First-principles data

r2SCAN predicts that Mn4Y3LaSi4 in P4mm, no. 99 has an energy of formation of -0.65 eV per atom.

r2SCAN predicts that Pb2Fe13 in P-1, no. 2 has an energy of formation of 0.20 eV per atom.

r²SCAN+rVV10 gives InLuO3 in P63cm, no. 185 an energy of formation of -2.88 eV per atom.

r2SCAN predicts that Lu2ZrO5 in C2/c has an energy of formation of -3.75 eV per atom.

r²SCANh predicts that monoclinic AlNbO4 in C2/m has an energy of formation of -3.11 eV per atom.

r2SCAN predicts that FeCr4Hf9 in P63/mmc, no. 194 has an energy of formation of 0.03 eV per atom.

r2SCAN gives GaTa4Si in I422, no. 97 an energy of formation of -0.45 eV per atom.

r2SCAN gives AlB2-type zirconium boride an energy of formation of -1.07 eV per atom. Measurements on it find a formation enthalpy of -324 kJ/mol, or -1.119 eV/atom (298 K).

r²SCAN+rVV10 predicts that Bi2RhLa in P4/nmm, no. 129 has an energy of formation of -0.73 eV per atom.

r2SCAN gives Ru2YSi2 in I4/mmm, no. 139 an energy of formation of -0.97 eV per atom.

PBEsol gives Al2Zn4Sr3 in C2/m, no. 12 an energy of formation of -0.21 eV per atom.

r2SCAN gives Ag3P11 in Cm, no. 8 an energy of formation of -0.06 eV per atom.

r²SCAN+rVV10 gives Sc3PbO in Pm-3m an energy of formation of -1.54 eV per atom.

r²SCAN+rVV10 predicts that Ho2ZnSb4 in P-4m2 has an energy of formation of -0.78 eV per atom.

r2SCAN predicts that Mo6Cs10N15 in R-3c, no. 167 has an energy of formation of -0.60 eV per atom.

r2SCAN gives HfTi2Sb in P42/mmc an energy of formation of -0.35 eV per atom.

HSE06 gives AlCa2PN4 in Pmmn, no. 59 an energy of formation of -1.09 eV per atom.

r2SCAN predicts that RbMgPO4 in Pna21 has an energy of formation of -2.71 eV per atom.

r2SCAN gives InNa3O3 in P21/c, no. 14 an energy of formation of -1.60 eV per atom.

r2SCAN gives ordered Cd0.2Zn0.8S in I-4, no. 82 an energy of formation of -0.94 eV per atom.

r²SCAN+rVV10 predicts that GeSb3S6 in R3, no. 146 has an energy of formation of -0.21 eV per atom.

r²SCAN+U gives Cu3SrGe4O12 in Im-3, no. 204 an energy of formation of -1.72 eV per atom.

r²SCAN+rVV10 gives InSb2S3 in P-3m1, no. 164 an energy of formation of -0.39 eV per atom.

r²SCAN+rVV10 gives Ba7Bi3O2 in I4/mmm an energy of formation of -1.73 eV per atom.